Computed values

| Formula | Case | Method | Remark | Result |
|---|---|---|---|---|
| CH3N(CH2)CH3* → CH3N(CH2)CH2* + H* on Ni(111) | - | rev-vdW-DF2 | - | transition-state C–H bond length for the bond being broken 1.50 Å; ν_imag of the transition state (magnitude, slab frozen) 992 cm^-1; Q_ads^TS (Bader, net) -0.29 e; ΔE_ZPE‡ for the forward reaction -0.15 eV |
| CH3CH2CH* → CH3CH2C* + H* on Rh(111) | - | rev-vdW-DF2 | - | transition-state C–H bond length for the bond being broken 1.41 Å; ν_imag of the transition state (magnitude, slab frozen) 341 cm^-1; Q_ads^TS (Bader, net) -0.16 e; ΔE_ZPE‡ for the forward reaction -0.06 eV |
| reaction Mo(N(CH3)2)4* → Mo(CH3NCH2)(N(CH3)2)3* + H* on Mo(321) | - | rev-vdW-DF2 | the barrier may be far too high, as the path may not begin at the reactant's lowest pose | transition-state C–H bond length for the bond being broken 1.45 Å; ν_imag of the transition state (magnitude, slab frozen) 848 cm^-1; Q_ads^TS (Bader, net) -1.07 e; ΔE_ZPE‡ for the forward reaction -0.14 eV |
| CH2C(C)CH2_ads → CH2C(C)CH_ads + H_ads on silicon-terminated tetragonal MoSi2(112) | - | rev-vdW-DF2 | the surface itself rearranges | transition-state C–H bond length for the bond being broken 1.20 Å; ν_imag of the transition state (magnitude, slab frozen) 452 cm^-1; Q_ads^TS (Bader, net) -2.78 e; ΔE_ZPE‡ for the forward reaction -0.09 eV |
| CHCHCHCO* → CCHCHCO* + H* on Ru(0001) | - | rev-vdW-DF2 | - | transition-state C–H bond length for the bond being broken 1.59 Å; ν_imag of the transition state (magnitude, slab frozen) 802 cm^-1; Q_ads^TS (Bader, net) -1.05 e; ΔE_ZPE‡ for the forward reaction -0.11 eV |
| CH3CH2CHCH2(ads) → CH3CH2CHCH(ads) + H(ads) on Si-terminated PtSi(011) (axes b < a < c) | - | rev-vdW-DF2 | - | transition-state C–H bond length for the bond being broken 1.80 Å; ν_imag of the transition state (magnitude, slab frozen) 652 cm^-1; Q_ads^TS (Bader, net) -1.15 e; ΔE_ZPE‡ for the forward reaction -0.15 eV |
| cyclopentadiene dehydrogenation (C5H6* → C5H5* + H*) on Co/Si-terminated CoSi(100) | - | rev-vdW-DF2 | - | transition-state C–H bond length for the bond being broken 1.67 Å; ν_imag of the transition state (magnitude, slab frozen) 574 cm^-1; Q_ads^TS (Bader, net) -0.68 e; ΔE_ZPE‡ for the forward reaction -0.16 eV |
| CHCHCHCHC(CH)O* → CHCHCHCHC(C)O* + H* on Ir(211) | - | rev-vdW-DF2 | - | transition-state C–H bond length for the bond being broken 1.39 Å; ν_imag of the transition state (magnitude, slab frozen) 662 cm^-1; Q_ads^TS (Bader, net) -0.79 e; ΔE_ZPE‡ for the forward reaction -0.16 eV |
| loss of one H atom from adsorbed CH3NCCH2 to the surface, forming CH2CNCH2* and H*, on Si-terminated NiSi2(111) | - | rev-vdW-DF2 | - | transition-state C–H bond length for the bond being broken 1.76 Å; ν_imag of the transition state (magnitude, slab frozen) 603 cm^-1; Q_ads^TS (Bader, net) -2.12 e; ΔE_ZPE‡ for the forward reaction -0.16 eV |
| the reaction cyclo[CH2CH2CH2CH2CH2]* → cyclo[CH2CH2CH2CH2CH]* + H* on Co(0001) | - | rev-vdW-DF2 | - | transition-state C–H bond length for the bond being broken 1.64 Å; ν_imag of the transition state (magnitude, slab frozen) 851 cm^-1; Q_ads^TS (Bader, net) -0.21 e; ΔE_ZPE‡ for the forward reaction -0.15 eV |
| conversion of adsorbed CCCHCHCHCHCHO and adsorbed oxygen into adsorbed CCCHCHCHCHCO and adsorbed OH on Cu(111) | - | rev-vdW-DF2 | - | transition-state C–H bond length for the bond being broken 1.46 Å; TS H···O distance (bond formation) 1.20 Å; ν_imag of the transition state (magnitude, slab frozen) 1361 cm^-1; Q_ads^TS (Bader, net) -1.91 e; ΔE_ZPE‡ for the forward reaction -0.17 eV |
| reaction cyclo[CH2CH2CH2CHCHCH]* → chd* + H* on N/Ti-terminated TiN(100) | chd: 1,3-cyclohexadiene | rev-vdW-DF2 | - | transition-state C–H bond length for the bond being broken 1.93 Å; ν_imag of the transition state (magnitude, slab frozen) 428 cm^-1; Q_ads^TS (Bader, net) -0.56 e; ΔE_ZPE‡ for the forward reaction -0.15 eV |
| H atom transfer from adsorbed CH2CHCHC to the Si-terminated C54-TiSi2(111) surface, leaving CHCHCHC* | - | rev-vdW-DF2 | - | transition-state C–H bond length for the bond being broken 1.56 Å; ν_imag of the transition state (magnitude, slab frozen) 1033 cm^-1; Q_ads^TS (Bader, net) -2.80 e; ΔE_ZPE‡ for the forward reaction -0.19 eV |